DFT results

* TiZr2N3(10-10) surface (P-3m1), 11.0 Å film: MACE-MPA-0 (machine-learned potential) surface energy 2.44 J m-2
* Sn3S2Se4 (Cm), isolated sheet, 1 layer: DFT-LDA (remark: doubtful) electron affinity 5.30 eV
* InF3 (indium trifluoride) (R-3c): DFT (PBE) computed largest eigenvalue gap in the neighborhood of the Fermi level 4.307 eV, computed E_LUMO − E_HOMO 4.307 eV [experimental value: band gap = 8.2 eV]
* Si8C7Ge (Pm), point defect v_C^{0} (site 1 of 7), 32-atom cell, from the pure elements: PET-OMAD-S (machine-learned potential) formation enthalpy 2.92 eV
* SrCu2S2 (I4/mmm): HSE06 hybrid DFT computed largest eigenvalue gap in the neighborhood of the Fermi level 2.011 eV, computed E_LUMO − E_HOMO 2.011 eV
* AlAs, (110) film, about 14 Å thick: DFT (PBEsol) a-axis lattice constant 4.017 Å, cell length b 5.681 Å, mean nearest-neighbour distance 2.445 Å, thickness excluding van der Waals radii 12.50 Å
* HgBa2CuO4 (P4/mmm), point defect Bi_Hg, 1 in 4: DFT (PBEsol) (remark: doubtful: it includes the strain energy of another functional's geometry) substitution energy E_sub 0.19 eV
* In2PSb(11-20) surface (P3m1), 6.6 Å film: DFT (PBEsol) E_vac − E_VBM 5.04 eV
* Hf3ZrO8 (Pmm2), point defect v_O^{0} (site 2 of 6), 24-atom cell, from the pure elements: DFT (PBE) formation enthalpy 6.05 eV
* zinc-blende iron mononitride(110) surface, 7.5 Å film: DFT (PBE) electronic density of states near the Fermi level (within about 0.2 eV) 0.590 states/eV per atom
* ZrO2 (Pca21), (100) surface, 8.0 Å film: HSE06@PBE E_vac − E_VBM 8.37 eV
* Mo4GaS8 (F-43m), (001) surface, 14.5 Å film: AM05 (remark: doubtful: it includes the strain energy of another functional's geometry) surface energy 0.50 J m-2